- hydroxylated (101) surface of α-cristobalite SiO<sub>2</sub>, 4.9 OH nm⁻², all single silanols, reaction O-Si(nPr)(OMe)2* + H → O-Si(nPr)(OMe)* + MeOH (ligand's removal by a hydrogen atom; following O-H* + Si(nPr)(OMe)3 → O-Si(nPr)(OMe)2* + MeOH; the grafted Si is bonded to one O of the surface), cell cross-section 1.63 nm² parallel to the surface: HSE06-D3(BJ)//r²SCAN+rVV10 (remark: not checked against measurements) surface reaction barrier from the adsorbed reactant, E<sub>act</sub> 1.36 eV, TS energy vs. separated reactants 1.34 eV, reverse barrier height with respect to the products in their adsorbed state 0.88 eV, E<sub>a</sub>,overall incl. desorption (largest energy increase from any state to a later one) 1.36 eV
- otherwise clean silicon (001)-(2×1) surface, reaction GeH3* → GeH2* + H* (decomposition of an adsorbed fragment; the group's H moves to a surface Si atom that is three or more bonds from its site, and its Ge atom bonds to a surface Si atom that is two bonds from its site) at the two atoms of one dimer (Ge-GeH3 and Ge-H), cell cross-section 2.36 nm² parallel to the surface: r²SCAN+rVV10 (remark: this method missed its lab check on barriers; a bare dimer is flat rather than buckled in some state; a lower path may exist; a spin crossing wasn't calculated; a structure isn't fully relaxed) activation energy E<sub>a</sub> 0.57 eV, activation energy for the back reaction 1.45 eV
- bare wurtzite ZnO(10-10), etch step CH3F(g) → CH3 (on 1 O) + F (on 2 Zn) (CH3F breaking its C-F bond), 1.34 nm² cell: HSE06-D3(BJ)//r²SCAN+rVV10 (remark: not checked against measurements) E(TS) − E(adsorbed reactants) 2.03 eV, E<sub>TS</sub> (relative to separated reactants) 1.52 eV, energy barrier for the reverse reaction 2.96 eV
- amorphous Si3N4 with 4.3 NH2 and 4.3 NH per nm², reaction [C2H3O2]* + Hf(OtBu)4 → OtBu* + [C2H3O2]Hf(OtBu)3 (Hf(OtBu)4 = tetrakis(tert-butoxo)hafnium) at a full inhibitor layer of acetic acid (bound by AcOH + NH2* → C2H3O2* + NH3; 4.3 per nm²), less one molecule per cell,, 1.16 nm² cell: rev-vdW-DF2//r²SCAN+rVV10 (remark: not checked against measurements; an unconfirmed saddle; crowded by its periodic images; its edge-sharing tetrahedra may be unusually reactive; one patch of a glass that a learned potential made; the slab has a lower form) E<sub>TS</sub> − E<sub>IS</sub>, with the adsorbed state as initial state (IS) 3.23 eV
- mono-F-terminated Si(100)-(2×1) (one F bonded to each dimer atom), etch step (*Si)GeF3 + *Si-F → *Si + *Si + GeF4(g) (GeF4 leaving, with a neighbour's F; once the site has reacted with 2 F2; Ge in place of the reacting Si atom), simulation cell with a 1.18 nm² cross-section parallel to the surface: r²SCAN+rVV10 (remark: this method missed its lab check on barriers) energy barrier 2.48 eV, energy barrier of the back reaction from the adsorbed products 0.48 eV, E<sub>a</sub>,overall (largest rise from any state to a later one, incl. desorption) 2.53 eV
- TiN(100) (clean surface), reaction Ru(EtCp)(dmpd) → Ru(EtCp)* + dmpd* (Ru(EtCp)(dmpd) = (2,4-dimethylpentadienyl)(ethylcyclopentadienyl)ruthenium) at a full inhibitor layer of acetic acid (bound by AcOH → C2H3O2* + ½ H2; 5.6 per nm²), cell footprint 1.78 nm²: rev-vdW-DF2//r²SCAN+rVV10 (remark: not checked against measurements; from a constrained structure, not a true saddle; its electronic state is in doubt) E<sub>TS</sub> − E<sub>IS</sub>, with the adsorbed state as initial state (IS) 7.48 eV
- otherwise H-covered germanium(001)-2×1, strained by +1.5% in-plane, reaction Cl* + H* → HCl(g) (recombinative desorption) with one atom from each of two neighbouring top atoms that aren't dimerised (GeH-Cl and GeH-H), cell cross-section 2.64 nm² parallel to the surface: HSE06-D3(BJ)//r²SCAN+rVV10 with a ωB97M-V cluster correction (remark: r2SCAN+rVV10 missed its lab check on barriers; a lower path may exist) activation energy E<sub>a</sub> 2.28 eV, reverse barrier height with respect to the products in their adsorbed state 1.81 eV